Calculated properties

Si0.5Ge0.5(100), with OH on each dimer's Si and H on its Ge, on alternate sides of the row, reaction Ge-H* + aniline → Ge-NHPh* + H2, supercell area 1.22 nm², p_gas = 10 Pa by transition-state theory on optB88-vdW//r2SCAN+rVV10 (remark: r2SCAN+rVV10 missed its lab check on sticking probabilities; one random arrangement of the alloy; with estimated vibrations) → lg(k/s⁻¹) for the reaction starting from the adsorbed state, 250 °C -3.7
the reaction cyclo[C(CHCH2)CHCHCHCH]* → cyclo[C(CHCH)CHCHCHCH]* + H* on Co(0001) by optB88-vdW//rev-vdW-DF2 (remark: not checked against measurements) → ΔE_rxn (species adsorbed separately) 0.04 eV
[Pb(NO3)(OH)(H2O)2](aq), roughly square pyramidal, singlet, ligand bound by 2 O; ligand, in any protonation state: nitrate by B3LYP-D4/C-PCM with no outer waters → bond length r(O-H) at the H bearing the most positive charge 0.972 Å, ZPE 192.3 kJ/mol, coordination number of lead 5
RhIn3 (space group P4_2/mnm), relaxed using the r2SCAN functional by LAK + Boltzmann transport with a constant mean free path (remark: the same calculation in r2SCAN missed its lab check; a component's sign depends on the scattering that is assumed) → ordinary Hall effect (OHE) coefficient in a weak a-axis magnetic field at 295 K (negative for electrons) 4.94 ×10⁻¹⁰ m³/C, initial slope dρ_H/dB of the ordinary Hall resistivity at 295 K for B ∥ c (negative if electron-like) -19.2 ×10⁻¹⁰ m³/C, direction-averaged initial slope dρ_H/dB of the ordinary Hall resistivity at 295 K (negative if electron-like) -3.10 ×10⁻¹⁰ m³/C
the gas-phase dissociative ionization e⁻ + HfCpCl → HfCp⁺ + Cl + 2 e⁻ by CCSD(T)//ωB97X-D3(BJ) (remark: not checked against measurements; a ground state's spin is unsure) → thermodynamic energy threshold E_thr at 0 K 11.48 eV
TaC(001)/m-HfO2(001)/TaC(001) MIM structure, O atom (bonded to 3 Hf at 2.04 to 2.14 Å; 4.7 Å into the monoclinic HfO2(001) from the electrode's outer plane) in a stack by r²SCAN (remark: one small model of the interface) → q_Bader(O) in the ground state -1.32 e, electron accumulation on the atom upon its core ionization, counted over bands within approx. 1 eV of the Fermi level 0.01
loss of one F atom from adsorbed MoF3 to the Mo(321) surface, leaving MoF2* and F* by harmonic transition-state theory on r2SCAN+rVV10//rev-vdW-DF2 (remark: the same calculation in rev-vdW-DF2 missed its lab check on barriers) → log10 of the forward rate coefficient in s⁻¹ at 200 °C 11.8, log10 of the forward rate coefficient in s⁻¹ at 300 °C 12.0, log10 of the forward rate coefficient in s⁻¹ at 400 °C 12.2, log10 of the reverse reaction rate per site in s⁻¹ at unit coverages and 300 °C 5.5
amorphous SiO2 slab bearing 4.1 OH per square nanometer of surface, band of the O-H stretch of OH bonded to Si (2 modes per cell) at the reacting site before the step O-H* + SiMe3Cl → O-SiMe2Cl* + CH4, 1.5 nm² per periodic cell by GGA-PBEsol (remark: one small patch, and a learned potential made the glass) → mean length of the bonds involved in the stretch 0.970 Å
Ru (space group P6_3/mmc), Ti replacing Ru at the I2 fault, (0001) plane, by RPBE on r2SCAN geometries (remark: not checked against measurements) → ΔE_seg (site adjacent to the fault plane, nearest position, negative = segregation favored) -0.236 eV
α-Si3N4, interstitial Ta atom by HSE (remark: a lower state may be missing; spin-orbit coupling matters here, and is left out; less sure for a partly filled d or f shell; a charge may not be stable; an unsure finite-size correction; the carriers may be the host's own; the host's gap may be too narrow; this method missed its lab check) → trap level Et − Ev (5-/3-) 6.03 eV, trap depth Ec − Et (5-/3-) 0.10 eV
low-density amorphous InGaZnO4 (5.53 g/cm³), Ga atom (bonded to 4 O at 1.81 to 1.91 Å), melt-quench model no. 5, without defects by r2SCAN with semicore states (remark: such values missed their lab check; a learned potential made the glass) → nuclear quadrupole coupling constant C_Q of ⁷¹Ga 18.0 MHz
HCl/chlorinated m-HfO2(-111) with 2.3 terminal + 6.9 bridging Cl nm⁻², coverage 0.76 × 10¹⁴ cm⁻², molecular state by r2SCAN+rVV10 → adsorption-induced deformation energy of the surface 0.02 eV, deformation energy of the adsorbate 0.01 eV, adsorbate-slab interaction energy, excluding deformation energies -0.31 eV, nonlocal correlation contribution to the adsorption energy (dispersion) -0.12 eV, ZPE change on adsorption 0.04 eV, highest harmonic ν̃ of the adsorbate 2701 cm⁻¹
a free-standing (001) film of 6 cation layers cut from polar orthorhombic (Pca21) HfO2, polar axis c, 1×2 cell, with 2 × (OH⁻ added on the positive face and H⁺ added on the negative face), doped with 1 Si for Hf per 52 Å² cell, dopants in the outermost cation layer at the polarization's positive face by r2SCAN+rVV10 (remark: not checked against measurements) → Si solution energy E_sol (α-cristobalite as source, monoclinic HfO2 as by-product) -0.004 eV per Si
borophosphosilicate glass with three B and two P to 14 Si (modelled as Si28B6P4O75), reaction B-O + H2 → B-H + H-O of one molecule with one B-O bond, at one 1.36 Å bond picked for a low product, with the attacked B bonded to 3 O, and the leaving O to 1 B and 1 Si at an angle of 149° to the bond, at the transition state by r2SCAN+rVV10 (remark: the glass is a bond-switching model) → Bader charge on the attacked B atom 2.37 e, net atomic charge of the leaving O from Bader analysis -1.51 e, Bader charge on the attacking H atom of the molecule -0.51 e, QTAIM charge of the transferred H atom 0.48 e
Re3N (space group P-6m2), relaxed using the r2SCAN functional by HSE → average Fermi velocity 7.84 ×10⁵ m/s
GaCl3 on amorphous Al2O3 with 7.2 OH/nm², coverage 0.90 × 10¹⁴ cm⁻², molecular state by ωB97M-V//r2SCAN+rVV10 (remark: not checked against measurements; one small patch, and a learned potential made the glass; counts from the monomer, though the vapour can be largely dimers; the surface is metastable, as it has a lower form; a bond of the surface opens) → energy of adsorption, negative when adsorption is favorable -2.28 eV